| Crystal | Symmetry | System | Theory | Remark | Result |
|---|---|---|---|---|---|
| Si | Fd-3m | recoiling Si atom, bonded to 4 Si, 144-atom cell at 0 K, kicked along [-1 -0.32 -0.49], 54° from pointing at a bonded neighbour, on a line that passes 0.6 Å from the Si atom 4.5 Å ahead, one trajectory after a recoil of 15.7 eV | RPBE on r2SCAN geometries | not checked against measurements | trajectory's peak potential energy above that of the defect-free crystal 12.45 eV |
| HF2⁻ attack on GeH3-H in water leading to Ge–H cleavage | - | 1 M etchant, +3 explicit H2O, direct reaction, no adduct formed | LC-ωPBE-D3(BJ)/SMD//B3LYP-D4 | this method missed its lab check; the change with temperature is unreliable; ωB97M-V's barriers for Ge and SiGe are far above those from measured etch rates | log10 of the Eyring rate constant per bond (s⁻¹) at 80 °C and 1 M etchant -8.1 |
| beta-Ga2O3 | - | O vacancy, neutral defect on a four-coordinate oxygen site, orientationally averaged | r2SCAN + T-matrix and Boltzmann transport | this method missed its lab check; a lower structure may have been missed; this charge state may not be the stable one | lattice heat conductivity for 1 × 10¹⁷ defects per cubic centimetre at 300 K 18.7 W/mK; lattice thermal conductivity (LTC) with 1 × 10^18 defects/cm^3 at T = 300 K 18.7 W/mK; lattice heat conductivity for 1 × 10¹⁹ defects per cubic centimeter at 300 K 18.2 W/mK; lattice contribution to the thermal conductivity at 300 K with 1 × 10²⁰ defects per cm³ 15.2 W/mK; lattice thermal conductivity κL (300 K, 1e21 defects/cm³) 8.71 W/mK |
| bare TiN(100) versus amorphous SiO2 with 4.1 OH per nm² | - | initial uptake of MoCl5 after the inhibitor pivalic acid (100 Pa; a layer with a one-molecule gap in each cell wherever it stays), precursor at 10 Pa | transition-state theory on r2SCAN+rVV10 (no better than guessing on published processes) | this method missed its lab check on sticking probabilities; first steps on ideal surfaces, not a film's selectivity; one patch of a glass that a learned potential made; the slab has a lower form; this approach missed its lab check on selectivity; uptake on TiN(100) is rough | log10 of the uptake rate on TiN(100) over that on SiO2 at 250 °C 4.9 |